a-Si$_3$N$_4$ with F and NH after structural rearrangement, one impact of a neutral 50 eV Ar atom, polar angle 30° from the surface normal, flight line 1.59 Å from H 1.0 Å down from the top and 1.66 Å from N 1.8 Å down from the top, slab temperature 0 K, depth = distance below the highest host atom, negative if above by r2SCAN molecular dynamics (remark: one trajectory, not a mean; a learned potential made the glass) => r(projectile–nearest atom) at t = 0.8 fs 2.98 Å, r(projectile–nearest atom) at t = 5 fs 2.46 Å, r(projectile–nearest atom) at t = 9.2 fs 2.02 Å, r(projectile–nearest atom) at t = 13.4 fs 1.80 Å, r(projectile–nearest atom) at t = 17.8 fs 1.98 Å, r(projectile–nearest atom) at t = 22.4 fs 2.02 Å
single-layer MoS$_2$, one impact of a neutral 50 eV Ar atom, polar angle of incidence 75°, impact parameters of 1.74 Å and 1.81 Å with respect to two first-layer S atoms, surface temperature 0 K, depth counted downward from the top host atom by r2SCAN molecular dynamics (remark: one trajectory, not a mean) => r(projectile–nearest atom) at t = 26 fs 2.67 Å, r(projectile–nearest atom) at t = 30.2 fs 2.67 Å, r(projectile–nearest atom) at t = 44.6 fs 2.02 Å, r(projectile–nearest atom) at t = 51.6 fs 2.38 Å, r(projectile–nearest atom) at t = 77.8 fs 2.20 Å, r(projectile–nearest atom) at t = 99.6 fs 3.07 Å